First-principles data

Within r2SCAN+rVV10, an O vacancy near the interface between amorphous HfO₂ and monolayer WS₂, HfO₂ on top (3.2 Å into the amorphous HfO2 from interface 1, total charge 0, reaction: among the atoms of the O vacancy + H2, a step that breaks Hf-H and forms Hf-H) (remark: one path at one site in one model; not checked against measurements) is found to have a final-state energy on the reaction path, measured from the unreacted neutral site and isolated H₂ of -1.80 eV. the gas-phase protolysis TaH(CH3O)4 + H2 → TaH2(CH3O)3 + CH3OH was studied in ωB97X-D3(BJ), where its S(TS) − S(separated reactants) at 298 K and 1 bar on the singlet spin surface equals -123.0 J/(mol K) and its ZPE(TS) − ΣZPE(isolated reactants) for the singlet path equals 13.9 kJ mol⁻¹. A Ni interstitial (Niᵢ) in wurtzite ZnO (charge state +2, 2 unpaired electrons, free-carrier scattering neglected, defect concentration 1 × 10²⁰ cm⁻³) was studied in r2SCAN + T-matrix and Boltzmann transport (remark: this method missed its lab check on dopants that give free carriers; the defect's scattering is probably a little low; leaves out scattering by the defect's spin or reorientation; the longest shear waves are probably too slow), where its average inverse relaxation time for phonon-defect scattering at 0.5 THz (force-constant change ΔK only) equals 0.045 ns⁻¹ and its average inverse relaxation time for phonon-defect scattering at 1 THz (force-constant change ΔK only) equals 0.68 ns⁻¹. The reaction CH3* + H* → CH4(g) (recombinative desorption) at facing atoms of two dimer rows (Ge-CH3 and Ge-H) on otherwise clean silicon (001)-(2×1) surface (2.36 nm² slab cell) was studied in r2SCAN+rVV10 (remark: a bare dimer is flat rather than buckled in some state), where its ZPE contribution to the activation energy equals -0.08 eV. Within RPBE//rev-vdW-DF2, isomerization of the cyclic adsorbate cyclo[C(O)CCHCHCHCCHCH]* to ring-opened CHCHCCHCHCHCCO* on Rh(100) (remark: not checked against measurements) is found to have a reaction energy at infinite separation of the adsorbed species of -1.28 eV. Within rev-vdW-DF2, subsurface interstitial N under the Mo(111) surface (the most weakly bound atom of an adsorbed layer of 5.8 N atoms/nm² (3 per cell), with the others left on the surface, most stable site up to 2.15 Å deep) is found to have a largest atomic displacement in the host lattice caused by all the cell's nitrogen atoms together of 0.76 Å and an E_strain of the host lattice (whole cell, due to all N atoms) of 2.30 eV. polar orthorhombic HfO₂ doped with 3.12% Mg (cation-site basis) with both compensating (1.56%) and uncompensated (1.56%) vacancies on the O sites (cell and ions relaxed to zero stress, single Hf₃₁MgO₆₂ SQS cell) was studied in DFT (LDA) (remark: not checked against measurements), where its one third of the trace of the static dielectric tensor at fixed strain equals 21.1, its direction-averaged optical permittivity equals 5.27, its ε11^S (static, a = long axis) equals 18.7, its strain-clamped static dielectric constant εbb equals 22.9 and its εc at fixed strain (static, polar axis) equals 21.7. Within r2SCAN+rVV10, a polar o-phase (Pca21) Hf₀.₅Zr₀.₅O₂ (001) layer between two grounded Si-terminated CoSi₂ (001) contacts (8 cation planes thick, ordered alloy, fluorite-type CoSi2 strained to fit the film, abrupt single-domain model, polarization counted from cubic fluorite, with 1 O added for each outermost cation at its top interface, polarized away from the top interface) (remark: not checked against measurements; the electrode is strained by up to 5.1%) is found to have an out-of-plane polarization ratio P_mid-film/P_bulk of 102 %. Within hybrid DFT (HSE06), S on O's site next to S on O's site in alpha-quartz SiO2 (space group P3221) (in its lowest form at each charge) (remark: depends on the cell's size; not checked against measurements) is found to have a relaxation volume in charge state +2 with the Fermi level at the valence band maximum of 12.1 Å3, a relaxation volume ΔV_rel of the +2 charge state, Fermi energy at the conduction band edge of 45.8 Å3, a gradient of formation energy against tensile biaxial strain, (001) plane, charge +2, p-type limit (EF at VBM) of -91 meV/%, a strain derivative of the defect formation energy for uniaxial stress along [100] (tensile strain positive), charge state +2, EF at the VBM, minimum over defect orientations of -45 meV/% and a max ∂E_form/∂ε for [100] uniaxial stress, tension positive, maximum taken over orientations, charge state q = +2, εF = VBM of -41 meV/%. a perovskite CaTiO₃ supercell of 8 formula units with 2 Ca replaced by Na and 1 O removed (most stable configuration found, fully relaxed cell, P1 symmetry) was studied in r2SCAN+rVV10 (remark: not checked against measurements), where its Ca-site ECoN equals 7.6, its maximum displacement of calcium atoms from their ideal sites equals 0.45 Å, its mean titanium–ligand distance equals 1.927 Å, its length of the shortest bond to any titanium atom equals 1.816 Å, its Ti-site ECoN equals 5.5 and its maximum displacement of titanium atoms from their ideal sites equals 0.24 Å. Within HSE06 on r2SCAN geometries, an O atom (bonded to 3 In and 1 Zn at 1.96 to 2.50 Å) in amorphous In-Ga-Zn-O (In:Ga:Zn = 2:1:2) (quenched structure 7, no defects) (remark: such values missed their lab check; a learned potential made the glass; the sign means little, as η is near 1) is found to have a ¹⁷O C_Q of -1.28 MHz. HfS₂ in space group P-3m1 doped to 1.7×10²¹ cm⁻³ with V on the Hf sublattice (11.1% of sites) (bulk layered structure, periodically repeated neutral impurities, r2SCAN+rVV10 lattice of the pure host, spin-orbit coupling not included) was studied in r2SCAN on r2SCAN+rVV10 geometries (remark: not checked against measurements), where its change in CBM energy due to doping, with the host atom cores as reference equals 0.033 eV, its unfolded spectral weight of the conduction band minimum equals 60 %, its CBM weight on V equals 32 % and its Ec(minority spin) − Ec(majority spin) equals -0.370 eV. Within r2SCAN+rVV10, the reaction N2H4(g) → NH2* + NH2* (dissociative adsorption; NH2 goes to the Al adatom and NH2 to the Al rest atom) at an adatom and the nearest rest atom (bare Al and bare Al) on bare AlN(0001)-2×2 surface with Al adatoms (1.00 nm² slab cell) (remark: this method missed its lab check on barriers; an electron probably moves on adsorption; the surface has already gained unpaired spins) is found to have an activation barrier from the adsorbed state of 0.67 eV. The W vacancy (V_W) in WSi₂ (space group I4/mmm, no. 139) was studied in RPBE (remark: the same calculation in r2SCAN missed its lab check on diffusion in compounds), where its basal-plane migration energy equals 5.68 eV and its migration barrier along c equals 7.08 eV. Within DFT (r2SCAN), an O atom (bonded to 1 In and 2 Ga; 2.65 Å from the defect) at an O vacancy holding one H (charge -1; as H on metal; the missing O was bonded to 1 In, 2 Ga and 1 Zn; nearest metals Ga at 1.5 Å, Zn at 1.7 Å, In at 2.4 Å, Ga at 2.5 Å and Ga at 2.9 Å) in a-InGaZnO₄ (remark: not checked against measurements; a learned potential made the glass; it may ionize in a larger cell; metals trap two of the electrons, and in HSE06 such forms are almost never as stable as charge +1; without the cell's charged background, about 0.2 eV higher per unit of positive charge; with the core hole its sign may differ) is found to have an O 1s BE shift (initial state only) vs. mean O BE of the defect-free film of 0.24 eV and an O 1s binding energy shift in the initial-state approximation, relative to the same atom without the defect of 0.00 eV. Within rev-vdW-DF2, the reaction Cu(acac)2(g) + 15 H2O2(g) → Cu(s) + 2 CH2CO(g) + 6 CO2(g) + 20 H2O(g) (acac: acetylacetonate) (remark: this method missed its lab check, putting depositions too far uphill) is found to have an electronic contribution to the reaction energy of -43.85 eV, a reaction Gibbs energy at 200 °C with all gaseous species at partial pressures of 1 bar of -52.45 eV, a reaction Gibbs energy at 300 °C with all gaseous species at partial pressures of 1 bar of -54.12 eV and a reaction Gibbs energy at 400 °C with all gaseous species at partial pressures of 1 bar of -55.75 eV.